DFT results

[WO<sub>2</sub>Cl(OH)<sub>3</sub>]²⁻(aq), six-coordinate, distorted octahedral, singlet spin state by ωB97M-V/SMD//B3LYP-D4 with no outer waters → WBO(W–Cl) 0.21, smallest W–O(oxo) WBI 1.52, largest Wiberg index of the W–oxido bonds 1.60, minimum tungsten–hydroxide Wiberg bond index 0.56, largest W–O(hydroxo) Wiberg bond index 0.68
neutral complex [WO<sub>2</sub>Cl(OH)(H<sub>2</sub>O)<sub>2</sub>] in water, six-coordinate, distorted octahedral, singlet spin state by ωB97M-V/SMD//B3LYP-D4 with no outer waters → WBO(W–Cl) 0.62, smallest W–O(oxo) WBI 1.70, largest Wiberg index of the W–oxido bonds 1.73, WBI(W–OH) 0.80, smallest W–O(water) Wiberg bond index (WBI) 0.21, largest W–O(water) Wiberg bond index 0.23